Computed values

ωB97M-V//ωB97X-D3(BJ) gives gaseous PMe2(SMe) (name: (methanethiolato)dimethylphosphine) an energy change of the cation on relaxation from the neutral geometry of -0.76 eV. ωB97M-V//ωB97X-D3(BJ) predicts that gaseous Ru(allyl)I(CO)3 (name: (allyl)tricarbonyliodoruthenium) has an energy change of the cation on relaxation from the neutral geometry of -0.41 eV and an energy of the relaxed, rearranged anion relative to the anion at the neutral geometry of -0.96 eV.